Calculated properties

Cl-doped Σ7 (321)[-111] symmetric tilt grain boundary of fcc Ir, substituting for Ir, 3.62 solute atoms per nm² by r2SCAN meta-GGA (remark: the solute changed the boundary's structure) → shortest Cl-Ir distance 2.36 Å, Bader charge of the Cl solute -0.33 e, expansion normal to the boundary, relative to the clean one 0.10 Å